Simulation summary

When Ba2IrRhBi2F2 [P-4m2] is calculated with r²SCAN, the volume is 23.5 Å³ per atom. When Cu2Al3 [P-3m1] (+2.4% uniaxial strain along [1-100], other dimensions held) is calculated with r²SCAN, the electronic density of states near the Fermi level (within about 0.2 eV) is 0.235 states/eV per atom, the strain-induced change in total energy is 5.102 meV/atom and the uniaxial stress σ (positive in tension) is 4.664 GPa. We ran HSE on tetragonal La4AsS7 [P-4m2] and found that its volume is 22.7 Å³ per atom. We ran GGA-PBEsol on trigonal RuBa3Sb2O6 [P-3m1] and found that its volume is 16.7 Å³ per atom. We ran GGA-PBEsol on cubic MoNb [Pm-3m] and found that its enthalpy of formation is -0.13 eV/atom. We ran GW (G₀W₀@r2SCAN) on orthorhombic PbCs2Te2 [Ibam] ((001) plane strained biaxially by -2.4%) and found that its calculated direct band gap is 2.625 eV. When tetragonal HfZn2Se4 [I-42m] is calculated with GGA-PBEsol, the enthalpy of formation is -0.74 eV/atom. We ran HSE on triclinic ordered MgAs0.5P3.5 [P1] (uniaxial [001] strain of -2%) and found that its longest Mg–neighbour distance in the first coordination sphere is 2.933 Å and its average transverse strain is 0.523 %. When trigonal AlInB2N4 [P3m1] is calculated with HSE, the calculated direct band gap is 2.023 eV and the median ħω of optical transitions is 10.09 eV. We ran rVV10 on CdLa2MnO6 [R-3] (remark: without LO-TO splitting) and found that its highest phonon wavenumber at q = 0 (without LO–TO splitting) is 635 cm-1. We ran GGA-PBEsol on monoclinic In5P2Bi2Sb [C2] ((001) plane strained biaxially by -0.75%) and found that its volume is 31.2 Å³ per atom. When trigonal Zn2NiSc3 [P-3m1] is calculated with MS-B86bl, the enthalpy of formation is -0.40 eV/atom. We ran GGA-PBEsol on monoclinic Ca6LiNa2N3S3 [C2/m] and found that its volume is 18.8 Å³ per atom. When rhombohedral TiCaH6 [R-3m] is calculated with HSE, the volume is 9.9 Å³ per atom. We ran r²SCAN on orthorhombic silver zinc tin sulfide [Fmm2] and found that its calculated energy gap is 0.56 eV. When monoclinic RuRb4O4 [C2/m] is calculated with HSEsol, the total magnetic moment per atom is 0.22 μB per atom. We ran revTPSS on monoclinic Ta2Sn2O7 [C2/m] ((001) plane strained biaxially by +3%) and found that its calculated direct band gap is 2.010 eV. When Cs2KInH4 [Cm] is calculated with GGA-PBEsol, the lowest optical-branch frequency at the BZ center (negative for an imaginary mode) is -69.61 cm-1. When tetragonal InRh6Ir [P4/mmm] is calculated with r²SCAN, the volumetric mass density is 13.28 g/cm3, the mean nearest-neighbour distance is 2.682 Å, the cell length a is 3.850 Å, the c is 7.799 Å and the mean In-site bond distance (CN = 12) is 2.783 Å. When a freestanding sheet of niobium disulfide (ΔL/L0 = +2% along the in-plane direction orthogonal to a shortest lattice vector, other dimensions clamped) is calculated with r²SCAN, the mean nearest-neighbour distance is 2.482 Å, the z_max − z_min of the atomic positions is 3.007 Å, the minimum first-shell coordination distance d_min of S is 2.482 Å and the longest S–neighbour distance in the first coordination sphere is 2.491 Å. When hexagonal PbHSeBr [P6_3mc] is calculated with GGA-PBEsol, the elastic stiffness constant C33 is 22.43 GPa, the elastic stiffness constant C44 is 5.78 GPa and the Poisson's ratio (Voigt–Reuss–Hill average) is 0.389. When delafossite CuYO2 [R-3m] is calculated with r²SCAN, the enthalpy of formation is -2.60 eV/atom. When monoclinic Sn2CdMgPb2Se6 [C2] ((010) plane strained biaxially by -1%) is calculated with HSE, the longest Se–neighbour distance in the first coordination sphere is 3.201 Å and the perpendicular strain ε⊥ along the (010) normal is 0.807 %. We ran r²SCAN on WPtNi2Al4 [R3m] (+2.25% uniaxial strain along [11-20]) and found that its electronic density of states near the Fermi level (within about 0.2 eV) is 0.529 states/eV per atom, its strain-induced change in total energy is 3.431 meV/atom and its uniaxial stress σ (positive in tension) is 3.739 GPa.